Simulation summary

Na₂Zn₂O₃ (No. 14), neutral Vac(Zn) defect, 28-atom cell by r²SCAN → total magnetization of the cell 2 Bohr magnetons, maximum atom-resolved spin moment 0.324 Bohr magnetons
In₂CS (No. 160), (112̄0) slab, 11.5 Å film by DFT-LDA (remark: doubtful: it includes the strain energy of another functional's geometry) → E_surf 0.95 J/m²
SnSi₅Ge₆ (No. 25), P(Ge) defect (site 4 of 4), 1 in 12 by GFN1-xTB (tight binding) → computed widest DOS gap near the Fermi level EF 0.258 eV, computed HOMO-LUMO energy gap ΔEHL 0.000 eV
PbAl2HfO6 (P-3m1), (11-20) surface, 3.5 Å film by HSE → electron affinity 2.24 eV
In5AlN2Sb4 (Pm), neutral Cu interstitial, 24-atom cell, from the pure elements by r²SCAN → formation enthalpy 0.74 eV
SrMg₂ (No. 194), neutral Vac(Mg) defect (site 1 of 2), 36-atom cell by DFT-LDA → DOS within ~0.4 eV of EF 0.723 states/eV per atom
aluminum monotelluride, two-dimensional crystal by DFT-LDA → E_vac − E_VBM 5.03 eV
ditungsten boride (No. 140), Ti(W) defect, under -2% of biaxial strain in the (001) plane, 1 in 16 by GGA-PBE → ΔE_sub -1.11 eV
delta′-dititanium nitride, (110) slab, 4.4 Å film by DFT-LDA → DOS within ~0.2 eV of EF 1.244 states/eV per atom
Y₄S₅O (No. 18) by DFT-LDA (remark: doubtful: it includes the strain energy of another functional's geometry) → formation energy referenced to the Pbcn phases of Y₂O₃ and Y₂S₃ 38.33 meV/atom
IrNi₂Cu (No. 47) by PET-OMat-S (machine-learned potential) → lowest q = 0 optical phonon frequency ν_opt (minus sign if imaginary) 113.5 1/cm
Pt₂Si₃ (No. 194), neutral Pt(Si) defect (6-fold site), 30-atom cell by GGA-PBEsol → DOS within ~0.4 eV of EF 0.308 states/eV per atom
ordered AlP₀.₂₅As₀.₅Sb₀.₂₅ (No. 111) by GGA-PBEsol → computed bandgap energy 0.57 eV
silicon dioxide, (001)-oriented slab, about 9 Å thick, with S for the outermost O by GGA-PBE → average nearest-neighbor distance ⟨dNN⟩ 1.678 Å, thickness between the outermost atoms 9.579 Å, nearest-neighbour distance from a substitution site to the rest of the slab 1.946 Å
beta-silver(I) telluride (No. 14), neutral Cuᵢ defect, 24-atom cell, Te-rich by r²SCAN → formation enthalpy 1.02 eV
ordered Ge₀.₈₇₅Si₀.₁₂₅ (No. 156), neutral Vac(Ge) defect (site 4 of 7), 32-atom cell, Si-rich by PET-MAD-S 1.6 (machine-learned potential) → formation enthalpy 2.60 eV
Y₃Sc₄InN₈ (No. 6), neutral Vac(Y) defect (site 3 of 3), 32-atom cell by GGA-PBEsol (remark: doubtful: the moment doesn't fit the electron count, so bands are partly filled on this k-mesh) → computed widest DOS gap near the Fermi level EF 0.895 eV, computed HOMO-LUMO energy gap ΔEHL 0.000 eV
HfTi2ZrO8 (P422) by GGA-PBE (remark: doubtful: it includes the strain energy of another functional's geometry) → E_f -3.23 eV per atom
tungsten digermanide (No. 139), neutral Vac(W) defect, 27-atom cell, W-rich by revTPSS (remark: doubtful: it includes the strain energy of another functional's geometry) → formation enthalpy 1.79 eV
NaSbSeTe (No. 160) by GGA-PBEsol → lowest q = 0 optical phonon frequency ν_opt (minus sign if imaginary) 82.51 1/cm
1T-SnSe2 (P-3m1), neutral Sn-on-Se antisite, 27-atom cell, Se-rich by SevenNet-0+D3(BJ) (machine-learned potential) → formation enthalpy 1.69 eV
ordered Ge₀.₂₅Si₀.₇₅O₂ (No. 5), neutral Vac(Si) defect (site 2 of 2), 24-atom cell by GGA-PBE → total magnetization of the cell 3.999 Bohr magnetons, maximum atom-resolved spin moment 0.796 Bohr magnetons
Ta₃Ge₂Si₄ (No. 21), (001) slab, 6.7 Å film by GGA-PBE → average nearest-neighbor distance ⟨dNN⟩ 2.615 Å, slab thickness between the outermost nuclei 4.707 Å, minimum interatomic distance 2.602 Å
NbAsP (No. 12), (100) slab, 12.1 Å film by GGA-PBE → average nearest-neighbor distance ⟨dNN⟩ 2.573 Å, slab thickness between the outermost nuclei 10.09 Å, minimum interatomic distance 2.450 Å